Simulation summary

| compound | symmetry | theory | result |
|---|---|---|---|
| Ag16In16TeSe16S15 | P2 | HSEsol | magnetic moment 0.00 μB per atom |
| trigonal TaNbTe₂S₂ | P3̄m1, No. 164 | optB86b-vdW | ΔHf -0.67 eV atom⁻¹ |
| rhombohedral Hf₂Zr₅N₈ | R3̄m, No. 166 | DFT-r2SCAN | ΔHf -1.84 eV atom⁻¹ |
| tetragonal ZnIn₄As₄Te | I4̄, No. 82 | DFT-r2SCAN | ΔHf -0.40 eV atom⁻¹ |